Simulation summary

Compound & System & Theory & Remark & Energy of removal at the most favourable site found, using surface ligands where any are needed [eV] \\
\hline
initially bare Si(100), with buckled dimers (p(2×2)), after adsorbing 13.5 Cl per nm² & removal of one surface atom as SiCl4(g), 1.18 nm² cell & RPBE//r²SCAN+rVV10 & not checked against measurements; a rebuilt layer, which a real surface needn't reach; an upper bound & 0.39 \\
GaAs(110) + 4.4 Cl/nm² (adsorbed on the bare surface) & removal of one surface atom as AsCl3(g), 1.35 nm² surface cell & HSE06//r²SCAN+rVV10 & not checked against measurements; a rebuilt layer, which a real surface needn't reach; an upper bound & 5.20 \\
bare Ir(100) following hydrogen adsorption, 13.6 × 10¹⁴ cm⁻² H added & removal of one surface atom as Ir(g), 1.18 nm² surface cell & RPBE//r²SCAN+rVV10 & not checked against measurements; an upper bound & 7.43 \\
initially bare amorphous Al2O3, after adsorbing 5.4 HF per nm² & removal of one surface atom as H2O(g), 1.11 nm² cell & RPBE//r²SCAN+rVV10 & not checked against measurements; a rebuilt layer, which a real surface needn't reach; an upper bound; one patch of a glass that a learned potential made; the slab may be too thin & -0.02 \\
initially bare Si0.5Ge0.5(100), with buckled dimers (p(2×2)), after adsorbing 3.3 Br per nm² & removal of one surface atom as GeBr4(g), 1.23 nm² surface cell & HSE06//r²SCAN+rVV10 & not checked against measurements; an upper bound; one random arrangement of the alloy & 6.07 \\
bare Mo(110) following chlorine adsorption, 4.8 × 10¹⁴ cm⁻² Cl added & removal of one surface atom as MoCl4(g), 0.84 nm² surface cell & RPBE//r²SCAN+rVV10 & not checked against measurements; an upper bound & 7.20 \\
previously bare (111) facet of bixbyite-phase In2O3 on which O atoms at an areal density of 6.8 nm⁻² have each been replaced with 2 Cl & removal of one surface atom as InCl3(g), 1.78 nm² surface cell & rev-vdW-DF2//r²SCAN+rVV10 & not checked against measurements; a rebuilt layer, which a real surface needn't reach; an upper bound & 1.12 \\
bare Ni(110) following hydrogen adsorption, 2.9 × 10¹⁴ cm⁻² H added & removal of one surface atom as Ni(g), 0.68 nm² surface cell & RPBE//r²SCAN+rVV10 & not checked against measurements; an upper bound; its electronic state is in doubt & 4.43 \\